DFT results

compound	functional	remark	ΔE_hop, easy direction [eV]
single Nb adatom on 1 ML pseudomorphic Nb/Ta(110)	r2SCAN+rVV10	not checked against measurements; functionals disagree on its spin; the added element's arrangement is assumed	0.288